| Crystal | Symmetry | Method | Result |
|---|---|---|---|
| NaAcO2 | #14 | r2SCAN+rVV10 | shear modulus of elasticity 47 GPa; modulus of elasticity in tension 120 GPa |
| NaTiO2 | #194 | r2SCAN meta-GGA | lowest principal plasma energy 0.03 eV; middle principal plasma frequency normalised by the highest 1; flat-surface solar absorptance 68 %; visible light transmission (VLT) at 10 nm film thickness 98 %; plasmonic quality factor −ε1/ε2 at 633 nm 0.00; spectral reflectance at 633 nm 25 % |